Simulation summary

1. ZrSn2S6 in P-31m: PET-OMAD-S+D3(BJ) (machine-learned potential) atomic volume 21 Å³/atom